Simulation summary

Crystal, Symmetry, Functional, Result, experiment
Y4Pt3Cu, "Pm, No. 6", r²SCAN, spectral width of the hyperbolic regime 0.00 eV; mean interband ε″ (800–2500 nm) 37, -
MgHfO3, "Pnma, No. 62", r²SCAN, magnitude of the Hf quadrupole coupling constant 1433 MHz; position of the highest-frequency peak in the hafnium NQR spectrum 306 MHz, -
CaPd, "Pnma, No. 62", r²SCAN, Ca 3d PDOS at EF (states/eV/Ca atom) 0.26; Pd 4d PDOS at EF (states/eV/Pd atom) 0.090, -
RuSe2, Pa-3, r²SCAN, hull distance 0.0 meV atom⁻¹; cohesion energy 4.31 eV/atom; ρ_calc 8.08 g cm⁻³, "cohesive energy 4.59 eV per atom (heats of formation), density 8.25 g/cm³ (pyrite)"